DFT results

vitreous Al₃O₃N, reaction Al-O + NH3 → Al-NH2 + H-O of one molecule with one Al-O bond, at one 1.98 Å bond picked as typical, with the attacked Al bonded to 3 O and 2 N, and the leaving O to 3 Al at angles of 88° and 123° to the bond, at the transition state
functional: r2SCAN+rVV10
remark: a learned potential made the glass; other bonds change too
atoms-in-molecules (AIM) charge on the Al undergoing attack: 2.46 e
QTAIM charge of the leaving O atom: -1.60 e
net atomic charge of the molecule's N from Bader analysis: -1.68 e
atoms-in-molecules (AIM) net charge of the transferred hydrogen: 0.58 e

amorphous Zr2Al2O7, reaction Al-O + HCl → Al-Cl + H-O of one molecule with one Al-O bond, at one 1.74 Å bond picked for a low transition state, with the attacked Al bonded to 4 O, and the leaving O to 2 Al and 1 Zr at angles of 115° and 129° to the bond, in the product
functional: r2SCAN+rVV10
remark: a learned potential made the glass; other bonds change too; the molecule splits at another bond first; the attacked bond doesn't fully break
atoms-in-molecules (AIM) charge on the Al undergoing attack: 2.49 e
QTAIM charge of the leaving O atom: -1.50 e
net atomic charge of the molecule's Cl from Bader analysis: -0.81 e
atoms-in-molecules (AIM) net charge of the transferred hydrogen: 0.65 e